Computed values

1. Sb single atom on defective free-standing 1H-WS2 monolayer with one missing W atom, in the ground-state configuration: r2SCAN+rVV10 magnitude of z relative to the sheet midplane 0.00 angstrom, net Bader charge of Sb 1.44 e, Hirshfeld magnetic moment of Sb 0.01 μ_B, total magnetization 1 μ_B, d_min(Sb–S) 2.51 angstrom, d_min(Sb–W) 3.12 angstrom
2. short-circuited W(110)/Pca2_1-Hf0.5Zr0.5O2(001)/W(110) heterostructure, monodomain layer 8 cation planes thick, ordered cation sublattice, +2% strain along both in-plane axes, abrupt junctions, bcc W strained to be commensurate with the layer, P taken as the difference from cubic fluorite: LDA on r2SCAN+rVV10 geometries (remark: not checked against measurements) internal electric field along the film normal (positive along the polarization) 1.7 MV/cm
3. SiO2 on 4H-SiC(11-20), Si atom (bonded to 3 C at 1.86 to 1.99 Å; 1.8 Å from the defect's centre; 2.4 Å into the 4H-SiC from the interface) at a C vacancy (charge 0; 3.8 Å into the 4H-SiC from the interface) in a stack: HSE06 ΔSCF (remark: atoms' shifts narrowly missed their lab check; one small model of the interface; the frozen core made Si's shifts 12% too large in test molecules) Si 2p CLS vs. the mean BE inside defect-free 4H-SiC -0.33 eV
4. amorphous InGaZnO4 of low density (5.24 g/cm³), Zn atom (neighbours O at 1.87, 1.88 and 1.92 Å; nearest metal In at 3.02 Å; 2.2 Å from the defect) at an O vacancy (charge +2; the missing O was bonded to 1 In, 1 Ga and 1 Zn; nearest metals In at 2.2 Å, Zn at 2.2 Å, Ga at 2.8 Å, Zn at 3.1 Å and In at 3.5 Å): LAK ΔSCF on r2SCAN geometries (remark: not checked against measurements; a learned potential made the glass; includes a lasting rearrangement of the glass; without the cell's charged background, about 0.2 eV higher per unit of positive charge) Zn 2p core-level shift (CLS) from the mean Zn binding energy in the pristine film 0.75 eV
5. fluorinated bixbyite In2O3(111), with 10.1 F per nm², surface In atom (bonded to 4 F and 2 O; 1.3 Å below the surface's top heavy atom): r2SCAN+rVV10 (remark: one of several forms of this termination) smallest bond length d(In–F) 2.07 angstrom, longest In–F bond length 2.35 angstrom, smallest bond length d(In–O) 2.10 angstrom, longest In–O bond length 2.13 angstrom
6. interstitial H at the Σ5 symmetric tilt grain boundary (310)[001] in Al3Sc with the L12 (Cu3Au) structure, minimum-energy interstitial configuration, one solute per 1.06 nm²: DFT (r2SCAN) (remark: not checked against measurements) interstitial segregation energy with respect to bulk Al3Sc (negative if segregation is exothermic) -0.74 eV
7. F-covered monoclinic ZrO2(-111), 18.0 F atoms/nm², reaction Zr(acac)3* + F* + Sn(acac)2(g) → Zr(acac)4* + SnF(acac)(g) at a top Zr atom (originally bonded to already come out onto the surface, 6.4 Å from its site, and has 6 F), rebuilt surface structure, A_cell = 1.33 nm²: ωB97M-V//r2SCAN+rVV10 (remark: not checked against measurements; a state may be metastable; crowded by its periodic images; includes a rearrangement of the surface; the surface has many rebuilt forms, and lower ones may exist; the surface is metastable, as it has a lower form) ligand uptake energy (negative = exothermic) 0.46 eV
8. amorphous SiO2 with 4.1 OH per nm², carrying the product of O-H* + Mo(C6H6)2 → O-Mo(C6H6)(C6H6·H)*, reaction Mo(C6H6)(C6H6·H)* + H2 → Mo(C6H6·H)(H2)* + C6H6 (with further changes of bonds, with the co-reactant's H-H bond parted), supercell area 1.45 nm², p_gas = 10 Pa: transition-state theory on optB88-vdW//r2SCAN+rVV10 (remark: not checked against measurements; a lower path may exist; from a constrained structure, not a true saddle; one patch of a glass that a learned potential made; the precursor's own reaction is doubtful; the slab has a lower form; with estimated vibrations) base-10 logarithm of the unimolecular rate constant from the adsorbed state in s⁻¹ at 250 °C 0.8